Computed values

formula; symmetry; system; method; result
Ga₃AlP₃As; R3m; (112̄0)-oriented surface, 7.8 Å slab; PBE; calculated smallest direct gap 1.572 eV
vanadium tungsten nitride VWN₂; Imm2; -; r2SCAN; volume 9.4 Å³ per atom